Simulation summary

Calculations on the band of the Si-O stretch of OH bonded to Si (the lower in wavenumber of 2 such; one mode per cell) at the reacting site before the step O-H* + O-SiH3* → (O)2SiH2* + H2 (earlier: SiH3(NiPr2) binds at O-H and loses NiPr2 as HNiPr2) on a-SiO₂ terminated by OH at an areal density of 4.1 nm⁻² (computational cell 1.5 nm² in area) with r2SCAN+rVV10 (remark: one small patch, and a learned potential made the glass) yield an average length of the bonds undergoing the stretching vibration of 1.629 Å and a bond-parallel Cartesian force constant k∥ between the two bonded atoms of 26.0 eV/Å².
With r2SCAN+rVV10, we obtain for the band of the antisymmetric N-H stretch of hydrogen-bonded NH2 bonded to Si (one mode per cell) at the reacting site after the step N-H* + SiMe3(NMe2) → N-SiMe3* + HNMe2 on β-Si₃N₄(10-10) (NH₂: 4.5 nm⁻², NH: 4.5 nm⁻²) (computational cell 1.3 nm² in area) (remark: the product may have lower forms) an average length of the bonds undergoing the stretching vibration of 1.013 Å, a bond-parallel Cartesian force constant k∥ between the two bonded atoms of 40.8 eV/Å² and a hydrogen-to-carbon distance in the hydrogen bond of 2.39 Å.